Calculated properties

DFT-PBEsol predicts that cobalt (P6_3/mmc, hexagonal) ((10-10) equi-biaxial tensile straining with free Poisson relaxation perpendicular to the plane) has a stiffness of the softest long-wavelength acoustic wave (at 6% biaxial strain) of 40.2 GPa.